C2H4B7N7 (Pm), (001) surface by r²SCAN+rVV10 → surface energy γ 0.17 J m-2
tetragonal ZnBe₃₁O₃₂ (I4̄m2, #119) by r²SCAN → net spin moment 0.00 μB per atom